Ag2CuLa3 [Cmmm] by r²SCAN → width of hyperbolic range 0.00 eV, mean interband ε2 from 800 to 2500 nm 27
SrB2Se6 [Cmc21] by r²SCAN+rVV10 → mean electron effective mass 1.00 electron masses
AuCu7Pt4 [P-3m1] by r²SCAN → plasma frequency 6.76 eV, rms Fermi velocity 8.18 ×10⁵ m/s, resistivity times mean free path 9.00 ×10⁻¹⁶ Ω m², lowest plasma frequency 4.45 eV, highest plasma frequency 7.66 eV, resistivity times mean free path along best axis 7.03 ×10⁻¹⁶ Ω m²
BiIn2Zn [R3m] by r²SCAN+rVV10 → volume 26.0 Å³ per atom
Ag3F7Zn [Cm] by r²SCAN → shear modulus 16.0 GPa, Young's modulus 43.8 GPa, Poisson ratio 0.37, density 5.81 g/cm³, hydrostatic bulk modulus 45.4 GPa, universal anisotropy index 3.1
bodieite (Bi2O10STe2) by r²SCAN → field gradient Vzz (Bi) -36.7 ×10²¹ V/m², field gradient's asymmetry (Bi) 0.28, quadrupole coupling size (Bi) 375 MHz, highest NQR line (Bi) 62.0 MHz, field gradient Vzz (Te) -49.6 ×10²¹ V/m², field gradient's asymmetry (Te) 0.18
K2Co(SeO4)2·2H2O [P-1] by r²SCAN+U → quadrupole coupling size (Co) 98.7 MHz, highest NQR line (Co) 20.1 MHz, field gradient Vzz (Se) -2.79 ×10²¹ V/m², field gradient's asymmetry (Se) 0.43
Na4Mn3CrSe8 [R-3m] by r²SCAN → nearest neighbours (Cr–Se) 2.57 Å, nearest neighbours (Mn–Se) 2.61 Å, nearest neighbours (Na–Se) 2.96 Å
Ba2InPt2 [Immm] by r²SCAN → net magnetic moment 0.08 μB per atom
olivine-type Mg2SiS4 [Pnma] by HSE06 → computed band gap 4.03 eV
ScZr [Pnma] by r²SCAN → mean Bader charge (Sc) 1.09 e, mean Bader charge (Zr) -1.09 e
Au2Pd5Sn [I4/mmm] by r²SCAN → states at Fermi level with spin-orbit coupling 0.19 per eV per atom
Br8CsHg2In [P-1] by r²SCAN+rVV10 → quadrupole coupling size (In) 318 MHz, highest NQR line (In) 53.0 MHz
Pd4Sc3Sn4 [Immm] by r²SCAN → states at the Fermi level per eV per atom of its element (Sc 3d) 1.00, states at the Fermi level per eV per atom of its element (Pd 4d) 0.38, states at the Fermi level per eV per atom of its element (Sn 5s) 0.028, states at the Fermi level per eV per atom of its element (Sn 5p) 0.56
LiSrAgGeS4 [I-4] by r²SCAN → r2SCAN gap without the coupling 1.73 eV
Ag6Au2Ga [C2/m] by r²SCAN → unscreened plasma energy of free electrons 7.18 eV, least unscreened plasma energy over polarisations 6.79 eV, plasmonic quality −ε1/ε2 at 633 nm 1.9, sunlight absorbed by an opaque piece 20 %, daylight through a 10 nm film 38 %, width of hyperbolic range 0.00 eV